Q: What does PBEsol+DMFT give for Cu(Ni) in Li2NiO6I (space group R3, rhombohedral) (1 in 4)?
A: The maximum long-time d-shell magnetic moment in the paramagnetic phase is 1.644 μ_B and the largest instantaneous d-shell magnetic moment is 1.759 μ_B.